DFT results

tetragonal Ca2AgSn2 in #127 by r2SCAN -> calculated band gap E_g 0.00 eV
HfZrCo2 in Cmcm by r2SCAN -> Hf 5d projected DOS at the Fermi level (states/eV per Hf atom) 0.51, Zr 4d projected DOS at the Fermi level (states/eV per Zr atom) 0.61, Co 3d projected DOS at the Fermi level (states/eV per Co atom) 0.16